Calculated properties

formula, symmetry, case, measured, functional, result
ZrNbN2, "P4/mmm, No. 123", -1% uniaxial deformation along [110], -, r2SCAN meta-GGA, "density of states within about 0.2 eV of the Fermi level 0.432 states/eV per atom; energy relative to the unstrained cell 2.054 meV/atom; uniaxial stress, positive in tension -6.046 GPa"
CuGaO2, "R3m, No. 160", +1% uniaxial deformation along [1-100], -, DFT (PBEsol), "density of states within about 0.2 eV of the Fermi level 0.353 states/eV per atom; mean Fermi velocity 1.798 10⁵ m/s; energy relative to the unstrained cell 0.160 meV/atom; uniaxial stress, positive in tension 0.685 GPa"
TiWCr2C2, "P4mm, No. 99", -, -, DFT-LDA, density of states within about 0.2 eV of the Fermi level 0.607 states/eV per atom
fcc Sn, -, -1.2% uniaxial deformation along [111], -, DFT-LDA, density of states within about 0.2 eV of the Fermi level 0.506 states/eV per atom; mean Fermi velocity 15.63 10⁵ m/s
MnFeCo2Ni4, C2/m, -1.2% uniaxial strain along [001], -, DFT (PBEsol), "density of states within about 0.2 eV of the Fermi level 1.057 states/eV per atom; spin polarisation near the Fermi level -13.04 %; largest spin moment on one atom 2.759 μB; energy relative to the unstrained cell 1.315 meV/atom; uniaxial stress, positive in tension -3.525 GPa"
A15 Nb3Sn, "Pm-3n, No. 223", pressure: 3 GPa, -, r2SCAN meta-GGA, density of states within about 0.2 eV of the Fermi level 1.375 states/eV per atom
Heusler Co2MnSi, "Fm-3m, No. 225", "[110], [001] shear strain component = +4.5%", "unstrained Co2MnSi (L21, Fm-3m): ordered moment 3.6 μB (for Mn)", DFT (PBEsol), density of states within about 0.2 eV of the Fermi level 0.301 states/eV per atom; mean Fermi velocity 5.176 10⁵ m/s; spin polarisation near the Fermi level 96.38 %; largest spin moment on one atom 2.933 μB; energy relative to the unstrained cell 10.83 meV/atom; shear stress 7.212 GPa
anti-ThCr2Si2-type La2BiO2, -, -, -, r2SCAN meta-GGA, density of states within about 0.2 eV of the Fermi level 0.153 states/eV per atom